Compound  System  Functional  Remark  Atoms-in-molecules (AIM) charge on the S undergoing attack [e]  Leaving S Bader charge [e]  Bader charge on the Br atom of the molecule [e]  AIM charge on the hydrogen atom being transferred [e]
GeS$_2$ in non-crystalline form  reaction S-S + HBr → S-Br + H-S of one molecule with one S-S bond, at one 2.06 Å bond picked for a low product, with the attacked S bonded to 1 S and 1 Ge, and the leaving S to 1 S and 1 Ge at an angle of 114° to the bond, in the product  r²SCAN+rVV10  a learned potential made the glass  -0.25  -0.37  -0.08  0.04